When AgCuVO3 (space group Pnna) is calculated with PBE+U, the ΔEf is -1.38 eV atom⁻¹.

When HgNaP (space group P4/nmm) is calculated with MACE-MPA-0 (machine-learned potential), the bulk modulus K is 40 GPa.